First-principles data

When skutterudite CoSb3 (100) (treated as non-magnetic) is calculated with r2SCAN, the surface energy per unit area is 0.9 J m⁻².
We ran r2SCAN on monoclinic MoHg2O4 (110) (space group P2/c) and found that its surface energy per unit area is 0.2 J m⁻².
When the (010) surface of Si16BC14N (space group Pmm2) is calculated with r2SCAN, the surface energy per unit area is 2.9 J m⁻².
We ran r2SCAN on triclinic AlInCu2Se3S (10-1) (space group P1) and found that its surface energy per unit area is 0.5 J m⁻².
We ran r2SCAN+rVV10 on orthorhombic Sb2TeSe2 (010) (space group Pnma) and found that its surface energy per unit area is 0.2 J m⁻².
We ran r2SCAN on trigonal Ag4Li5Sb3 (11-20) (space group P3m1) and found that its surface energy per unit area is 0.5 J m⁻².
When the (011) surface of Bi2Se3 (space group Fddd) is calculated with r2SCAN+rVV10, the surface energy per unit area is 0.4 J m⁻².
We ran r2SCAN on the (100) surface of Sn4GeSi3 (space group P-43m) and found that its surface energy per unit area is 0.9 J m⁻².
When orthorhombic KNa5O6 (120) (space group Amm2) is calculated with r2SCAN, the surface energy per unit area is 0.5 J m⁻².
We ran r2SCAN on hexagonal Ni4SiB (12-32) (space group P-6) (treated as non-magnetic) and found that its surface energy per unit area is 2.3 J m⁻².
We ran r2SCAN on hexagonal Al3Co (21-30) (space group P63/mmc) (treated as non-magnetic) and found that its surface energy per unit area is 1.6 J m⁻².
When the (012) surface of DyTaN2 (space group Pnma) is calculated with r2SCAN, the surface energy per unit area is 1.9 J m⁻².
We ran r2SCAN on orthorhombic Pd2Li2H3 (110) (space group Cmmm) and found that its surface energy per unit area is 1.0 J m⁻².
When tetragonal Ag4Mg8Ca (310) (space group I4/mmm) is calculated with r2SCAN, the surface energy per unit area is 0.9 J m⁻².
We ran r2SCAN+D4 on trigonal Pt5Te6 (0001) (space group P-31c) and found that its surface energy per unit area is 0.5 J m⁻².
We ran r2SCAN+U on orthorhombic ScNi2YO7 (112) (space group Imma) (treated as non-magnetic) (remark: may be polar) and found that its surface energy per unit area is 1.6 J m⁻².